DFT results

formula, symmetry, system, method, cohesive energy [eV per atom]
Cu2CsI3, Cmcm, -, r²SCAN+rVV10, 2.96
AgTlSe2, P-31m, -, r2SCAN, 2.46
CdCu2SiS4, Pmn2_1, -, r²SCAN+rVV10, 3.98
AlB2-type YB2, P6/mmm, on the r2SCAN structure, RPA, 5.81